DFT results

K3TlLa4Se8 (space group R-3m) by r2SCAN+rVV10 -> net magnetization 0.00 μB/atom
IrO2 (space group P42/mnm) by DFT-r2SCAN -> formation enthalpy -0.95 eV per atom; vs experimental value: formation enthalpy = -240.2 kJ/mol, or -0.8298 eV/atom
Al2CuCsS4 (space group Ima2) by DFT-r2SCAN -> formation enthalpy -1.21 eV per atom
RuBi12O20 (space group I23) by DFT-HSE06 -> calculated band-gap energy 2.08 eV
Ti2BN (space group I4_1/amd) by DFT-r2SCAN -> net magnetization 0.00 μB/atom
Sc2Ca2O5(10-16) surface (space group P-3m1) by r2SCAN+rVV10 (remark: perhaps lowered by a distortion) -> surface energy 1.08 J/m²
Cu4BiNa2O8 (space group P2_1/c) by DFT-r2SCAN -> formation enthalpy -1.01 eV per atom
SrB2O4 (space group Pbcn) by DFT-HSE06 -> calculated direct band gap 7.04 eV
LaSrO (space group C2/m) by r2SCAN+rVV10 (remark: the magnetic order is undecided) -> net magnetization 0.00 μB/atom
CdTl2O2 (space group P6_3mc), elements: metals by DFT-r2SCAN -> lowest antisite pair formation energy 1.88 eV
AgNa2Sb(110) surface (space group Cmcm) by DFT-r2SCAN -> surface energy 0.37 J/m²
Be10Zn3S13 (space group P6_3) by DFT-r2SCAN -> calculated density 2.88 g/cm^3, signed distance to the hull of all other phases (positive above) 18 meV per atom, cohesive energy (E_coh) 4.25 eV per atom
Pb4SiS5 (space group P1) by DFT-r2SCAN -> net magnetization 0.00 μB/atom
Ag5YTe4 (space group P2/c) by r2SCAN+rVV10 -> calculated density 7.32 g/cm^3, signed distance to the hull of all other phases (positive above) 41 meV per atom, cohesive energy (E_coh) 3.44 eV per atom
D03 AlCu3 by DFT-r2SCAN -> shear elastic modulus 43 GPa, E 118 GPa; vs experimental value: AlCu3 (bcc, Im-3m): Young's modulus = 81.4 GPa (polycrystal, 873 K)
Sc2PN(21-30) surface (space group P6_3/mmc) by DFT-r2SCAN -> surface energy 1.22 J/m²
GeSi7 (space group P-43m) by DFT-HSE06 -> calculated band-gap energy 0.94 eV
Ga4AlN5 (space group Cmc21) by r2SCAN+rVV10 -> formation enthalpy -0.90 eV per atom
Os2Pr(110) surface (space group Ama2) by r2SCAN+rVV10 -> E_vac − E_F 3.21 eV
WV3 (space group Fm-3m), face: (1 0 0) by r2SCAN, with faces that a learned potential relaxed and DFT didn't -> 5 nm particle formation energy from slabs optimized with a machine learning potential rather than DFT 0.304 eV per atom
RhAcGe3 (space group I4mm) by DFT-r2SCAN -> net magnetization 0.00 μB/atom
Be2GeSiP4 (space group I-4) by DFT-HSE06 -> net magnetization 0.00 μB/atom
Al4Zn3O9 (space group R3m) by DFT-HSE06 -> formation enthalpy -2.45 eV per atom
MgLa2SiN4 (space group P2_1/m) by DFT-HSE06 -> calculated band-gap energy 1.83 eV
TaTi3N4 (space group Pm-3m) by DFT-r2SCAN -> calculated density 8.06 g/cm^3, signed distance to the hull of all other phases (positive above) 64 meV per atom, cohesive energy (E_coh) 6.88 eV per atom, DOS at the Fermi level 0.42 per eV per atom
Cs2HgSnS4 (space group P21/c) by r2SCAN+rVV10 -> calculated direct band gap 2.42 eV
SrO2 (space group Pa-3) by DFT-r2SCAN -> calculated density 4.17 g/cm^3, cohesive energy (E_coh) 4.48 eV per atom; vs experimental value: SrO2 (tetragonal, I4/mmm): density = 4.71 g/cm³ (X-ray density)
La4NaK3O8 (space group R-3m) by DFT-r2SCAN -> formation enthalpy -2.87 eV per atom
MoSnO2 (space group C2/m) by DFT-r2SCAN -> cell volume per atom 14.7 Å³/atom
Cu2GeTeSe2(010) surface (space group Imm2) by DFT-r2SCAN -> E_vac − E_F 4.50 eV
Cu7Ca8KF32 (space group Cmmm) by r2SCAN+U -> cell volume per atom 13.1 Å³/atom
Hf3Pd3Sb4 (space group I-43d) by DFT-r2SCAN -> calculated density 10.82 g/cm^3, signed distance to the hull of all other phases (positive above) 91 meV per atom, cohesive energy (E_coh) 4.79 eV per atom